{"formula": "amorphous InGaZnO_x (In/Ga/Zn molar ratio 2/1/1)", "case": "O atom (neighbours Zn at 1.99 Å (which has 4 O), Zn at 2.02 Å (5 O), Zn at 2.06 Å (4 O), In at 2.22 Å (6 O)), quenched structure 6, no defects, broadening of 1 eV, energy axis shifted so the ZnO peak matches experiment", "xc": "r2SCAN with a full core hole", "remark": "such values missed their lab check; a learned potential made the glass", "onset of the O K-edge absorption (where the cross-section reaches 0.25 Mb) [eV]": 532.09, "centroid of the O K-edge absorption (over 528 to 548 eV) [eV]": 538.50, "peak energy of the O K-edge absorption (1st of 3 peaks) [eV]": 534.2, "peak energy of the O K-edge absorption (2nd of 3 peaks) [eV]": 537.5, "peak energy of the O K-edge absorption (3rd of 3 peaks) [eV]": 543.2}
{"formula": "H/Si(100)-(2×1) (1 ML, one H per dimer atom)", "case": "C atom (in C5H5Ni; bonded to H, 2 C and Ni; one of 5 alike) of the adsorbed product of the step Si-H* + NiCp2 → Si-Ni(C5H5)* + CpH, surface concentration Γ = 0.85 nm⁻²", "xc": "PBEsol ΔSCF on r2SCAN+rVV10 geometries", "remark": "not checked against measurements; the product may have lower forms; less sure, as electrons probably drifted into a level that the hole pulls down", "core-level C 1s binding-energy shift (relative to C bonded to 4 H in gaseous CH4) [eV]": -1.60}
{"formula": "gas-phase protolysis SiH(N(CH3)2)3 + CH3SH → SiH(N(CH3)2)2(SCH3) + HN(CH3)2", "xc": "r2SCAN-D4//ωB97X-D3(BJ)", "remark": "the same calculation in ωB97M-V missed its lab check on activation energies; part of the path wasn't followed, so the barrier may be higher", "activation enthalpy at 298 K (from separated reactants, singlet path) [kJ/mol]": 59.5}
{"formula": "atomic Cl adsorbed on Al/Rh-terminated RhAl(110) precovered with 6.9 Al(CH3) per nm²", "case": "1.01 nm² cell", "xc": "rev-vdW-DF2", "remark": "the layer rearranges into a higher form than its reference, and a lower one may exist", "net Bader charge on the adsorbate [e]": -0.83, "work function change on adsorption [eV]": 0.48, "highest harmonic wavenumber of the adsorbate [cm-1]": 250}
{"formula": "ZrO2", "sg": "P4_2/nmc", "case": "tetragonal structure, uniaxial tension along [100], other stresses relaxed", "xc": "RPBE", "remark": "past the first instability in r2SCAN", "true tensile stress (at 2.5% tensile strain) [GPa]": 3.91, "true tensile stress (at 5% tensile strain) [GPa]": 6.98, "true tensile stress (at 6.2% tensile strain) [GPa]": 7.95, "true tensile stress (at 7.5% tensile strain) [GPa]": 8.65, "true tensile stress (at 8.1% tensile strain) [GPa]": 8.80, "true tensile stress (at 8.8% tensile strain) [GPa]": 8.69}
{"formula": "AbA/BcB/CaC/AcA-stacked 4-layer MoS2", "case": "stacking listed bottom to top, anions in uppercase", "xc": "rev-vdW-DF2", "remark": "not checked against measurements; this method probably binds layers somewhat too strongly", "interlayer binding energy (per interface) [meV/Å²]": 22.70}
{"formula": "reaction Ta(NH2)Cp2* → TaCp2(NH)* + H* on N-terminated ε-TaN(10-11)", "xc": "harmonic transition-state theory on r2SCAN+rVV10//rev-vdW-DF2", "remark": "the same calculation in rev-vdW-DF2 missed its lab check on barriers", "log10 of the forward rate constant in s⁻¹ (200 °C)": 2.0, "log10 of the forward rate constant in s⁻¹ (300 °C)": 4.1, "log10 of the forward rate constant in s⁻¹ (400 °C)": 5.5, "log10 of the backward rate constant in s⁻¹ (300 °C, per site at unit coverages)": -9.4}
{"formula": "amorphous InGaZnO_x (In/Ga/Zn molar ratio 3/2/1)", "case": "Ga atom (bonded to 5 O; 4.00 Å from the defect) at an O vacancy (charge 0; the missing O was bonded to 1 In, 1 Ga and 1 Zn; nearest metals Zn at 2.1 Å, In at 2.3 Å, Ga at 2.5 Å, Ga at 2.6 Å and Zn at 3.2 Å)", "xc": "LAK on r2SCAN geometries", "remark": "such values missed their lab check; a learned potential made the glass; the sign means little, as η is near 1", "quadrupole coupling C_Q of ⁷¹Ga [MHz]": -15.3}
{"formula": "the aqueous cleavage of the Y-O bond of Y(OH)F(H2O)-OY(OH)2(H2O) (a cluster model of Y2O3) by HF", "case": "3 further explicit waters, etchant at 1 mol/L, a path on which the metal first binds the new group", "xc": "ωB97M-V/C-PCM//B3LYP-D4", "remark": "this method missed its lab check; the change with temperature is unreliable; the metal has fewer neighbors than in many solids, so may react far more easily than its film; the metal may hold too few waters; ωB97M-V's barriers on metals are below measured ones; forms with a further bridge, which can be much lower, were left out", "log10 of the Eyring rate per bond in s⁻¹ (80 °C, 1 mol/L of etchant)": 5.5}
{"formula": "amorphous indium-zinc oxide (1:3 In:Zn)", "case": "O atom (bonded to 1 In and 3 Zn; 3.49 Å from the defect) at an O vacancy (charge 0; the missing O was bonded to 1 In and 3 Zn; nearest metals Zn at 1.8 Å, Zn at 1.9 Å, In at 2.2 Å, Zn at 2.8 Å and Zn at 3.4 Å)", "xc": "LAK on r2SCAN geometries", "remark": "such values missed their lab check; a learned potential made the glass", "quadrupole coupling C_Q of ¹⁷O [MHz]": -2.54}
{"formula": "Al(CH3CH(CH3)O)(CH3)2 + CH3SH → Al(CH3S)(CH3)2 + CH3CH(CH3)OH (gas phase)", "xc": "transition-state theory with Eckart tunneling on PBE0-D3(BJ)//ωB97X-D3(BJ)", "remark": "the same calculation in ωB97M-V missed its lab check on rates; overstated, as the saddle lies below the reactants", "log10 of the rate constant in cm³ molecule⁻¹ s⁻¹ (100 °C, high-pressure limit)": -12.9, "log10 of the rate constant in cm³ molecule⁻¹ s⁻¹ (200 °C, high-pressure limit)": -12.3, "log10 of the rate constant in cm³ molecule⁻¹ s⁻¹ (300 °C, high-pressure limit)": -12.5, "log10 of the rate constant in cm³ molecule⁻¹ s⁻¹ (400 °C, high-pressure limit)": -12.9}
{"formula": "Si3N4 on the polar faces of GaN", "case": "N atom (bonded to 4 Ga at 1.93 to 1.98 Å; 3.1 Å from the defect's centre; 6.0 Å into the GaN from the interface at the N face (000-1) of GaN) at an N vacancy (charge +1; 6.0 Å into the GaN from the interface at the N face (000-1) of GaN) in a stack", "xc": "PBEsol ΔSCF on HSE06 geometries", "remark": "atoms' shifts narrowly missed their lab check; one small model of the interface", "core-level N 1s binding-energy shift (relative to the mean line inside the GaN without the defect) [eV]": 0.45, "initial-state part of the N 1s shift (relative to the mean line inside the GaN without the defect) [eV]": 0.52, "final-state (screening) part of the N 1s shift (relative to the mean line inside the GaN without the defect) [eV]": -0.07}
{"formula": "low quartz (SiO2)", "case": "H_i-C_Si associate, total magnetic moment 0 μB for q = +1 and 1 μB for q = 0, metastable configuration at q = 0", "xc": "r2SCAN", "remark": "one charge is never the lowest (negative U); such energies were too low in their lab check", "vertical emission energy if radiative (electron capture at charge +1) [eV]": 0.43, "vertical photoionization energy (electron release from charge 0) [eV]": 5.05, "vertical emission energy if radiative (hole capture at charge 0) [eV]": 1.56, "vertical photoionization energy (hole release from charge +1) [eV]": 6.18}
{"formula": "pristine MgO(100)", "case": "gain peak (mostly the rock of CH3 bonded to N; the higher in wavenumber of 2 such) in the infrared difference spectrum (after less before, reacting groups only, field normal to the surface, 20 cm-1 line width) of the step SiMe3(NMe2) → SiMe3* + NMe2*, slab model with a cell area of 1.4 nm²", "xc": "r2SCAN+rVV10", "remark": "such values missed their lab check in r2SCAN+rVV10; the product may have lower forms", "harmonic wavenumber [cm-1]": 1228}
{"formula": "amorphous InGaZnO4 with 6.9 OH per nm²", "case": "reaction OH* + H2S → SH* + H2O (surface group's replacement), 1.16 nm² cell", "xc": "HSE06-D3(BJ)//r2SCAN+rVV10", "remark": "one patch of a glass that a learned potential made", "theoretical gap of the thin slab with its surface states (before the step) [eV]": 3.01, "highest occupied level of the slab (before the step, relative to vacuum) [eV]": -6.69, "lowest unoccupied level of the slab (before the step, relative to vacuum) [eV]": -3.68}
{"formula": "the reaction CH3CH2I* → CH2CH2I* + H* on Mo(110) precovered with 2.3 (EtCp) per nm²", "case": "1.75 nm² cell", "xc": "harmonic transition-state theory on r2SCAN+rVV10//rev-vdW-DF2", "remark": "the same calculation in rev-vdW-DF2 missed its lab check on clean surfaces' barriers; the path may rise further; only an estimate, as no saddle converged; may be too fast, as any rise to the separated fragments isn't counted; a reactant or product has no intact minimum; further bonds break past the saddle", "log10 of the forward rate constant in s⁻¹ (200 °C)": 8.9, "log10 of the forward rate constant in s⁻¹ (300 °C)": 9.4, "log10 of the forward rate constant in s⁻¹ (400 °C)": 9.8}
{"formula": "zinc blende Si0.5Ge0.5", "case": "O_i-Va_Ge associate, atomically ordered alloy, net magnetization 1 μB/cell (q = -1), 0 μB/cell (q = -2)", "xc": "HISS", "remark": "the same atoms are lower as another defect; from an extrapolated curve; such barriers missed their lab check, and real ones can be far lower", "classical capture barrier from the configuration-coordinate curves (hole capture at charge -2) [eV]": 1.43}
{"formula": "reaction CH3NC* → CH3N* + C* on Sc/Si-terminated ScSi(010) (axes c < a < b)", "xc": "harmonic transition-state theory on RPBE//rev-vdW-DF2", "log10 of the forward rate constant in s⁻¹ (200 °C)": -0.5, "log10 of the forward rate constant in s⁻¹ (300 °C)": 1.8, "log10 of the forward rate constant in s⁻¹ (400 °C)": 3.4, "log10 of the backward rate constant in s⁻¹ (300 °C, per site at unit coverages)": 9.4}
{"formula": "α-Al2O3", "case": "Ir_i, charge +3, atom: O with 3 Al at 1.85 to 2.10 Å and 1 Ir at 1.98 Å, 2.0 Å from the defect", "xc": "HSE06 ΔSCF on r2SCAN geometries", "remark": "such values missed their lab check; metastable, as the same atoms form a lower defect", "core-level O 1s binding-energy shift (relative to the perfect crystal) [eV]": 1.49}
{"formula": "As-substituted zinc blende AlN (2.08% of anion sites)", "case": "unstrained Al48N47As supercell", "xc": "r2SCAN+rVV10", "effective coordination number of Al": 3.9, "mean bond length of Al [Å]": 1.897, "effective coordination number of N": 4.0, "mean bond length of N [Å]": 1.896, "effective coordination number of As": 4.0, "mean bond length of As [Å]": 2.235}
{"formula": "free-standing fluorite-type CeO2 (Fm-3m) nanosheet with (111) faces and 6 cation layers", "case": "La-doped on Ce sites in a 1×2 cell, 2 La and 1 O vacancy per 102 Å² cell, bare, dopants in the outermost cation layer", "xc": "r2SCAN+rVV10", "remark": "not checked against measurements", "solution energy (taking up hexagonal La2O3 and giving off fluorite CeO2) [eV per La]": -0.290, "change on doping in the vacuum-level step (face near the dopants minus far face) [eV]": -0.20}
{"formula": "β-Ga2O3", "case": "Mg_Ga-Hf_Ga associate, charge +1, spin 1/2, on the Ga site with 6 O at a mean 2.00 Å and the Ga site with 6 O at a mean 2.00 Å, about C1 symmetry, nucleus: O with 2 Ga at 1.81 to 1.82 Å and 1 Mg at 1.98 Å, 2.89 Å from the atom with the most spin", "xc": "HSE06", "net p spin on the atom (in its PAW sphere) [electrons]": 0.023}
{"formula": "ordered Ga0.25Al0.75P", "sg": "P-43m", "case": "Li_Ga, atomically ordered alloy", "xc": "r2SCAN with HSE06 band edges + a polaron self-interaction correction", "remark": "not converged with the cell's size; may be too deep", "transition level above valence band (-1/-2) [eV]": 0.98, "transition level below conduction band (-1/-2) [eV]": 1.33}
{"formula": "Ti(CH3)Cl3* → Ti(CH2)Cl3* + H* on Al3Ti(110), Al-terminated, 7.1 CH3 nm⁻² precoverage", "case": "periodic surface cell of 1.4 square nanometres", "xc": "optB88-vdW//rev-vdW-DF2", "remark": "the same calculation in rev-vdW-DF2 missed its lab check on clean surfaces' barriers; an adsorbed state may be short-lived; the layer has a lower arrangement that the search missed; the layer rearranges into a higher form than its reference, and a lower one may exist; the search may have missed a lower arrangement of the layer; the layer is metastable; a lower path may have been missed", "activation barrier from the adsorbed reactant [eV]": 2.12}